Calculated properties

## Co4 Fe1 Ga3 (space group P4/mmm, No. 123), V(Co)⁰ center (14-fold site), 32-atom cell
r2SCAN results
remark: doubtful
average outward relaxation of the first-neighbor shell around the defect: -0.032 angstrom
maximum atomic displacement in the host lattice: 0.066 angstrom

## C1 N5 Ta2 W4 (space group P3m1, No. 156), Ti(W) center (site 1 of 4), 6.25% Ti
PBEsol results
electronic DOS in a window of about ±0.4 eV centered on the Fermi energy: 0.319 states/eV per atom

## kotulskite (palladium monotelluride), Li(Pd) center, 1 in 16
optB88-vdW results
remark: doubtful: it includes the strain energy of another functional's geometry
substitutional energy: -1.1 eV

## Pt1 S8 Sn1 Zr2 (space group P-3m1, No. 164)
DD-RSH-CAM results
calculated largest spacing between adjacent energy levels near the Fermi level: 1.250 eV
calculated energy gap between occupied and unoccupied states: 1.250 eV

## CrN (space group I4/mmm), Sb substituting for Cr, 1 in 16
HSE06 results
remark: doubtful: it includes the strain energy of another functional's geometry
substitutional energy: 5.6 eV

## Co2 Sn1 Zr2 (space group Cmmm, No. 65), (110) facet, 7.4 Å film
MACE-MPA-0 (machine-learned potential) results
surface formation energy: 1.7 J/m2

## Al5 Ir4 Nb1 (space group P4/mmm, No. 123), (101) facet, 8.7 Å film
r2SCAN+SOC results
work function: 4.2 eV

## Al4CO4 (space group Cmc21), Cl substituting for C, 1 in 4
r2SCAN+D3(BJ) results
net magnetic moment of the simulation cell (spin only): 1 μB
highest spin magnetic moment among all atomic sites: 0.054 μB

## Mo1 S3 Se1 W1 (space group Pmn2₁, No. 31), nanosheet, 1 layer
rVV10 results
remark: doubtful
EA: 4.4 eV

## C1 Ge1 Hf3 N1 (space group P-3m1, No. 164)
optPBE-vdW results
remark: doubtful: it includes the strain energy of another functional's geometry
ΔHf: -1.2 eV atom⁻¹

## C4 Mo1 Si1 W2 (space group P3m1, No. 156), (11-20) facet, 6.2 Å film
mTASK results
remark: doubtful: the cells may differ in a second way, such as a distortion that only some of them made, so their differences needn't come from the stated change
calculated band-gap energy: 0.0 eV

## In3NAsSb (space group Cm), (010) surface, 6.1 Å film
HSE06 results
valence band maximum below the vacuum level: 5.3 eV

## cobalt phosphosulfide (CoPS) (space group Pmn2₁, No. 31), S(P)⁰ center, 24-atom cell
r2SCAN results
average outward relaxation of the first-neighbor shell around the defect: 0.008 angstrom
maximum atomic displacement in the host lattice: 0.028 angstrom

## Ag3 Cu2 Y6 Zn1 (space group I4mm, No. 107)
PET-OMAD-S (machine-learned potential) results
G_VRH: 29.68 GPa
Young's modulus (Voigt–Reuss–Hill average): 77.88 GPa
ω_max(Γ) of the simulation cell: 162.3 cm-1
energy of mixing ΔE_mix (reference states: Y₃CuZn₂ and Y₃CuAg₂, both in space group P4/mmm): -0.749 meV atom⁻¹
VRH Poisson's ratio: 0.312
vL (polycrystal): 4.041 km/s

## Ca2 N3 V1 (space group Cmc2₁, No. 36), Ta(V) center, 1 in 6
r2SCAN+rVV10 results
substitutional energy: -0.5 eV

## Ti2C (space group I41/amd), K substituting for Ti, 1 in 16
r2SCAN results
electronic DOS in a window of about ±0.4 eV centered on the Fermi energy: 0.581 states/eV per atom

## CoPdNi3 (space group Cm)
PBEsol results
remark: without LO-TO splitting
ω_max(Γ): 272 cm-1

## Al2O3 (space group C2/c), (010) surface, 5.7 Å film
r2SCAN results
EA: 3.2 eV
measured: Al2O3 (amorphous): electron affinity = 3 eV

## Al1 Ga3 P2 Sb2 (space group C2, No. 5), Ge(P) center, 1 in 8
PET-OMAD-S (machine-learned potential) results
substitutional energy: 1.2 eV

## Ta4CuGa (space group I422), Mn substituting for Cu, 1 in 4
r2SCAN-L results
remark: doubtful: it includes the strain energy of another functional's geometry
substitutional energy: 0.0 eV

## α-tungsten trioxide (space group P4/ncc, No. 130), Au(W) center, 1 in 8
DD-RSH-CAM results
net magnetic moment of the simulation cell (spin only): 1 μB
highest spin magnetic moment among all atomic sites: 0.885 μB

## Pd1 Tl1 Yb1 (space group P31m, No. 157), Ga(Tl) center, 1 in 9
LDA results
remark: doubtful: it includes the strain energy of another functional's geometry
substitutional energy: -0.4 eV

## Ag3 Hg2 Li1 Se8 Si2 (space group P1, No. 1)
PBEsol results
remark: doubtful: the gap is so narrow that the bands may be inverted
orientationally averaged effective hole mass (harmonic average): 0.200 m₀

## Ge1 Ir1 Mn1 Ti1 (space group F-43m, No. 216), Ge(Ir)⁰ center, 32-atom cell, from the pure elements
r2SCAN+rVV10 results
formation energy E_f: 3.8 eV